Simulation summary

compound, symmetry, case, method, remark, result
gas-phase reaction Bi(SH)3 → Bi(SH)2 + SH, -, -, PBE0-D3(BJ), not checked against measurements, bond dissociation enthalpy at 298 K 226.6 kJ mol⁻¹; reaction entropy at 298 K and 1 bar 145 J/(mol K)
MoP, P-6m2, "Cu migration by the vacancy mechanism, on P's site, paired with a vacancy of P", PBEsol on r²SCAN geometries, not checked against measurements, "vacancy–solute binding energy, positive for attraction -0.03 eV"
cation-deficient wurtzite Al0.75Sc0.25N with 2.08% of cation sites vacant to compensate Hf on 6.25% of cation sites, -, "(0001) film, +1% biaxial strain, one Al32Sc12Hf3N48 SQS", r²SCAN+rVV10, -, mass density 3.921 g cm⁻³; effective frequency of polar phonons polarised perpendicular to c 600 cm-1; effective polar phonon frequency along c 437 cm-1
"bare Si(100), with buckled dimers (p(2×2))", -, "Cl atom (bonded to Hf; one of 2 alike) of intact adsorbed HfCl4, coverage 0.85 per nm²", r²SCAN+rVV10, "at best metastable, as a reacted form is lower", internuclear distance of the chlorine-hafnium bond 2.32 Å; z − z(top heavy atom of the adsorbate-free surface) 3.6 Å